First-principles data

| Compound | Symmetry | Case | Functional | Remark | Result | experiment |
|---|---|---|---|---|---|---|
| cubic MnPd2Li (110) | Fm-3m, no. 225 | 8.5 Å thick film | PW91 | - | spin polarization P close to the Fermi level -22.95 %; maximum site-projected spin moment 3.976 μB | - |
| half-Heusler NiMnSb | F-43m | - | LDA (VWN) | doubtful: the average over energy may be far from the value at the Fermi level itself, and can even change the other way | spin polarization P close to the Fermi level 55.23 % | - |
| O3-NaTiO2 | - | cobalt substituting for titanium, 1-in-7 replacement | LAK | doubtful | spin polarization P close to the Fermi level 86.69 %; total magnetization of the cell 6 μB; maximum site-projected spin moment 2.123 μB | - |
| orthorhombic HfVO4 (010) | Cmmm, no. 65 | 10.0 Å thick film | revPBE | doubtful | spin polarization P close to the Fermi level 100 % | - |
| NbCo2Ni | P4/mmm | - | r2SCAN meta-GGA | doubtful: the average over energy may be far from the value at the Fermi level itself, and can even change the other way | spin polarization P close to the Fermi level -60.26 % | - |
| cubic Laves phase ZrCo2 | - | iron substituting for cobalt, 1-in-16 replacement | r2SCAN meta-GGA | - | spin polarization P close to the Fermi level -10.12 %; maximum site-projected spin moment 2.542 μB | - |
| ferrite (Fe) | - | (110) facet, 10.0 Å thick film | DFT (PBE) | doubtful | spin polarization P close to the Fermi level -0.34 % | - |
| trigonal EuZn2PAs (11-20) | P3m1, no. 156 | 6.1 Å thick film | DFT (PBEsol) | - | spin polarization P close to the Fermi level 96.87 %; maximum site-projected spin moment 6.631 μB | - |
| Co2CrSi | Fm-3m | Sn substituting for Si, 1 in 8 | AM05 | doubtful: the average over energy may be far from the value at the Fermi level itself, and can even change the other way | spin polarization P close to the Fermi level 62.65 % | - |
| rhombohedral Co3PtPd8Ni4 | R3m, no. 160 | - | DFT (PBEsol) | - | spin polarization P close to the Fermi level -54.05 %; maximum site-projected spin moment 1.995 μB | - |
| AuCu | - | (110) film, about 10 Å thick, with Ti for the outermost Au | DFT (PBE) | - | spin polarization P close to the Fermi level 14.34 %; maximum site-projected spin moment 0.293 μB | - |
| L12 Fe3Pt | Pm-3m | (111) surface, 6.4 Å film | DFT (PBEsol) | doubtful | spin polarization P close to the Fermi level -63.30 % | - |
| Cu | - | (110) film, thickness of about 8 Å, with substitution of the outermost Cu by Ni | DFT (PBEsol) | - | spin polarization P close to the Fermi level -53.80 %; maximum site-projected spin moment 0.321 μB | - |
| CeZnSbO | P4/nmm | (100) surface, 6.1 Å film | DFT (PBEsol) | - | spin polarization P close to the Fermi level 84.31 %; maximum site-projected spin moment 0.796 μB | - |
| tetragonal FeCl2 | P42/mnm, no. 136 | - | DFT (PBE) | not the ground state | spin polarization P close to the Fermi level -100 %; maximum site-projected spin moment 3.490 μB | FeCl2 (hexagonal, R-3m): ordered moment = 4.4 μB (for Fe, neutron diffraction) |
| tetragonal CaCo2As2 | I4/mmm, no. 139 | germanium substituting for arsenic, 25% Ge doping | r²SCAN+rVV10 | doubtful: the average over energy may be far from the value at the Fermi level itself, and can even change the other way | spin polarization P close to the Fermi level 6.72 % | - |
| Nb3Co3Ge2Si | P-62m | - | DFT (PBE) | - | spin polarization P close to the Fermi level -2.20 %; maximum site-projected spin moment 0.451 μB | - |
| B20-type MnGe (001) | - | 9.4 Å thick film | DFT (PBEsol) | - | spin polarization P close to the Fermi level 8.92 %; maximum site-projected spin moment 2.820 μB | - |
| L10 FePt | P4/mmm | (110) surface, 11.4 Å film | DFT (PBEsol) | doubtful | spin polarization P close to the Fermi level -41.06 % | - |
| rhombohedral YTiO3 | R3c, no. 161 | - | DFT (PBEsol) | doubtful: the average over energy may be far from the value at the Fermi level itself, and can even change the other way | spin polarization P close to the Fermi level 70.24 % | - |
| Ce2BiO2 | I4/mmm | (101) surface, 3.8 Å film | DFT (PBEsol) | - | spin polarization P close to the Fermi level 92.34 %; maximum site-projected spin moment 0.567 μB | - |
| rhombohedral TiPS3 | R-3, no. 148 | - | optB86b-vdW | doubtful | spin polarization P close to the Fermi level 29.59 %; maximum site-projected spin moment 0.324 μB | - |
| rhombohedral CoFe (10-10) | R-3m, no. 166 | 5.7 Å thick film | DFT (PBEsol) | - | spin polarization P close to the Fermi level -65.70 %; maximum site-projected spin moment 2.800 μB | - |
| L10 NiFe (110) | P4/mmm, no. 123 | 7.0 Å thick film | DFT (PBEsol) | doubtful | spin polarization P close to the Fermi level -64.92 % | - |